According to RPBE, the B20 CoSi(001) / TiN(111) / B20 CoSi(001) junction, with 7 atomic planes of N-terminated rock-salt TiN (bottom-to-top order, 5:12:5 commensurate interface supercell (surface cells per layer), max. strain 2.4%, layer-to-layer twist of close-packed rows 7°, then 7°) (remark: the same calculation in r2SCAN missed its lab check; an idealized interface) has a W_adh (lower CoSi/TiN interface) of 1.06 J m⁻².
At the optB88-vdW on rev-vdW-DF2 geometries level, an ordered monolayer of the thiol C6H6S (R-SH → RS* + H*, R = phenyl, H* on a surface anion) on unmodified GaN (10-10) surface (remark: this kind of calculation missed its lab check) shows an optimal packing density among 2.43, 3.04 and 4.06 (lowest energy per molecule) of 2.43 molecules/nm².
According to LAK on r2SCAN geometries, a Ga atom (bonded to 5 O; to 4 O without the defect; 3.27 Å from the defect) at interstitial H (charge -1; as a hydroxyl; nearest metals Ga at 2.6 Å, In at 2.7 Å, Ga at 2.8 Å, Ga at 2.9 Å and Ga at 3.2 Å) in amorphous ternary oxide containing indium and gallium in a mole ratio of 1 to 5 (remark: such values missed their lab check; a learned potential made the glass; metals trap two of the electrons, and in HSE06 such forms are almost never as stable as charge +1; includes a lasting rearrangement of the glass) has a quadrupole interaction constant C_Q of the ⁷¹Ga nucleus of -17.0 MHz.
According to r2SCAN, GaP (F-43m) with O on 3.12% of the P sites (7.7×10²⁰ cm⁻³) (periodic array of neutral dopants, at the undoped r2SCAN lattice, no spin-orbit coupling) (remark: not checked against measurements) has a host-core-aligned shift of the valence band maximum (VBM) with doping of -0.075 eV, a spectral weight retained by the valence band edge of 94 %, a VBM weight on O of 1.1 %, a shift of the conduction band minimum on doping, referenced to the host atomic cores of 0.052 eV, a Bloch spectral weight of the CB edge of 93 % and an O-projected weight of the conduction-band edge of 0.1 %.